Computed values

HSE06 ΔSCF on r2SCAN geometries run on amorphous In-Zn oxide (In:Zn = 1:5), Zn atom (neighbours O at 1.90, 1.92, 1.95 and 2.33 Å; nearest metal Zn at 2.81 Å; 2.64 Å from the defect) at an O vacancy (charge +2; the missing O was bonded to 2 In and 2 Zn; nearest metals In at 2.4 Å, In at 2.5 Å, Zn at 2.6 Å, Zn at 2.6 Å and Zn at 3.4 Å) (remark: not checked against measurements; a learned potential made the glass; without the cell's charged background, about 0.2 eV higher per unit of positive charge) finished: Zn 2p chemical shift in binding energy, referenced to the average of all Zn sites in the defect-free film = 0.42 eV
r2SCAN+rVV10 run on clean InP(111)A-2×2, neutral As atom on P's site, 1.80 nm² cell finished: mean length of the As atom's bonds to the host (in the second atomic layer (a fourfold site)) = 2.67 Å, mean length of the As atom's bonds to the host (in the second atomic layer (a threefold site)) = 2.62 Å, mean As–host nearest-neighbor distance in the fourth atomic layer = 2.64 Å, d_avg of the As–host bonds with As in atomic layer 6 = 2.62 Å
DD-r2SCAN run on cubic diamond (C), Be–vacancy pair, N↑ − N↓ equivalent to 1 μB at q = +1 and 0 μB at q = 0 (remark: such barriers missed their lab check, and real ones can be far lower) finished: classical activation energy for hole capture at charge 0, from the CC diagram = 0.00 eV, hole capture barrier from Marcus theory (initial charge state 0) = 0.00 eV
RPBE on r2SCAN+rVV10 geometries run on Ti adatom on a free-standing 1T-ZrS2 monolayer with a nearest-neighbour S divacancy across the layer, one vacancy in the top and one in the bottom face (remark: not checked against measurements; the empty opening is metastable; assumes that the spin changes freely) finished: ΔE‡ for passage through the sheet, relative to the landing site = 1.30 eV
r2SCAN+rVV10 run on parallel bilayer of CdI2-type ZnCl2 on HfS2, strained to a common lattice, AbC BcA stacked, stacking written from the bottom layer up, anion sites capitalized, lattice mismatch fully accommodated by strain (remark: not checked against measurements) finished: total energy referenced to the AbC AbC stacking order = 7.11 meV per unit cell, d_int (distance between the layers' facing atomic planes) = 3.132 Å, electrostatic potential of the top vacuum region relative to the bottom one = 45.7 mV, interlayer shear mode (SM) frequency for rigid layers = 14.3 cm^-1, LB mode frequency (rigid-layer approximation) = 33.8 cm^-1, Δne transferred from the lower to the upper layer = -1.25 ×10¹² cm⁻²
HSE run on non-crystalline Ga-Sn oxide with Ga and Sn in a 1:1 molar ratio (remark: a learned potential made the glass; this method's gaps are too narrow, to judge by measurements; larger cells give narrower gaps) finished: calculated band gap with tail states = 2.63 eV
HSE06-D3(BJ)//r2SCAN+rVV10 run on fluorinated anatase TiO2(101), with 10.3 F per nm², reaction Ti* + 4 F* + SiI4(g) → Ti vacancy + TiF3I(g) + SiFI3(g) at a top Ti atom (originally bonded to 4 O and 2 F), 1.16 nm² cell (remark: r2SCAN+rVV10 missed its lab check on which materials etch) finished: energy change of the overall reaction per etched atom = 3.52 eV
PBEsol on r2SCAN geometries run on IrO2 [P42/mnm], interstitial Mg (remark: not checked against measurements) finished: heat of solution of Mg from bulk magnesium = -0.18 eV
r²SCAN run on Ru on the Ni site at the Σ3 (111)[1-10] symmetric tilt grain boundary of CsCl-type NiAl, with 1.76 solute atoms per square nanometre (remark: not checked against measurements) finished: segregation energy at the most favorable site relative to the corresponding bulk NiAl site, negative if segregating = -0.18 eV
r²SCAN run on hexagonal TaN [No. 189], (10-10) cleavage, ε structure, separation between atomic layers 1.50 Å apart, terminations Ta+N and Ta (remark: r2SCAN probably overstates the clean faces' magnetism) finished: unrelaxed separation energy at an opening displacement of 1.05 Å = 4.782 J/m^2, unrelaxed separation energy at an opening displacement of 1.4 Å = 5.792 J/m^2, unrelaxed separation energy at an opening displacement of 1.9 Å = 6.471 J/m^2, unrelaxed separation energy at an opening displacement of 2.6 Å = 6.851 J/m^2, unrelaxed separation energy at an opening displacement of 3.6 Å = 7.088 J/m^2, unrelaxed cleavage energy at full separation = 7.210 J/m^2
HSE06//r2SCAN+rVV10 run on Cl-substituted OH/Si(111) (one OH atop each outermost Si, 0.9 OH per nm² replaced), reaction OH(surface) + HCl(g) → Cl(surface) + H2O(g), 1.15 nm² supercell (remark: r2SCAN+rVV10 missed its lab check on metals) finished: mean reaction energy between zero coverage and this coverage = -0.18 eV
r²SCAN run on NiSi [Pnma], N-O pair (N off-centre on a vacant Ni site and O off-centre on a vacant Ni site), MnP type structure, 96-site supercell (remark: the two sharing one site, which wasn't tried, may be lower) finished: N–O interatomic distance (most energetically favourable geometry identified) = 2.45 Å
harmonic transition-state theory on rev-vdW-DF2 run on SiH3N(CH3)2* → SiH2N(CH3)2* + H* step on Si-terminated NiSi2(111) at a N(CH3)2 precoverage of 3.5 nm⁻², supercell area of 1.15 nm² (remark: this method missed its lab check on clean surfaces' barriers; may be too fast, as any rise to the separated fragments isn't counted) finished: log10 k_fwd (s⁻¹) at 200 °C = 2.5, log10 k_fwd (s⁻¹) at 300 °C = 3.9, log10 k_fwd (s⁻¹) at 400 °C = 4.9, log10(reaction probability per collision from the gas) at 300 °C, site blocking by the layer ignored = -8.4
PBE0-D3(BJ)/SMD//B3LYP-D4 run on aqueous-phase H3PO4 attack cleaving the Hf–N linkage of the HfF3-NHHf(OH)3 cluster representing an oxidized hafnium nitride surface, explicit solvation by 3 further H2O, 1 mol dm⁻³ etchant, mechanism in which the metal first coordinates the new ligand (remark: this method missed its lab check; the change with temperature is unreliable; the metal has fewer neighbors than in many solids, so may react far more easily than its film; the metal may hold too few waters; ωB97M-V's barriers on metals are below measured ones; forms with a further bridge, which can be much lower, were left out) finished: log10 of the per-bond transition state theory rate in s⁻¹ at 80 °C in 1 M etchant = 3.4, log10 of the per-bond transition state theory rate in s⁻¹ at 160 °C in 1 M etchant = 5.2
B2GP-PLYP-D3(BJ)//ωB97X-D3(BJ) run on gas-phase dissociative ionization e⁻ + NbCl5(NHMe2) → NbCl5⁺ + HNMe2 + 2 e⁻ (remark: not checked against measurements) finished: thermochemical threshold at 0 K = 11.43 eV
r²SCAN run on defect complex of C_O and H near the interface of amorphous Al2O3 on amorphous In3GaZn2O8, at a depth of 0.3 Å in amorphous Al2O3 from interface 1 (remark: one site in one model; includes a wider rearrangement of the stack; an unsure charge correction; the passivant doesn't stay bonded at the defect; not checked against measurements) finished: binding energy (positive if bound) relative to interstitial H 5.3 Å into the amorphous In3GaZn2O8, Fermi level at the VBM of amorphous In3GaZn2O8 = -0.58 eV, E_bind (> 0 if bound) relative to interstitial H 5.3 Å into amorphous In3GaZn2O8, EF at mid-gap (a-In3GaZn2O8) = -0.58 eV, E_bind (> 0 if bound) relative to interstitial H 5.3 Å into amorphous In3GaZn2O8, EF at CBM (a-In3GaZn2O8) = -0.58 eV